Computed values

1. TaNb4W (C2/m): PET-MAD-S 1.6 (machine-learned potential) bulk modulus 124 GPa
2. PtTeO4 (I-4): PBEsol bulk modulus 36 GPa
3. YZr3 (P-6m2): PBEsol bulk modulus 79 GPa
4. SrCaAuAg (F-43m): PET-OMat-S (machine-learned potential) bulk modulus 39 GPa
5. ordered LiBa0.5Sr0.5Sb (P-3m1): AM05 bulk modulus 33 GPa
6. HfIrRhIn (I-4m2): PBEsol bulk modulus 209 GPa
7. NiIr7 (Fm-3m): BEEF-vdW bulk modulus 306 GPa
8. AlRhF6 (R-3): PBEsol bulk modulus 51 GPa
9. YScCO (P63mc): HSE06 bulk modulus 143 GPa
10. ordered Zr0.25Ti0.75Ag (P4mm): PET-MAD-S 1.6 (machine-learned potential) bulk modulus 119 GPa
11. ordered CdBr1.25Cl0.75 (Pm): PET-OMAD-S+D3(BJ) (machine-learned potential) bulk modulus 25 GPa
12. Mg2YPt2 (I4/mmm): HSE06 bulk modulus 96 GPa
13. Co2Fe3 (C2/m): r2SCAN bulk modulus 196 GPa
14. MoZnSb (I4mm): PET-OMAD-S (machine-learned potential) bulk modulus 143 GPa
15. ordered MgBr0.5I1.5 (Pm): MACE-MPA-0+D3(BJ) (machine-learned potential) bulk modulus 17 GPa
16. AlInW2O8 (P-3m1): PBEsol bulk modulus 44 GPa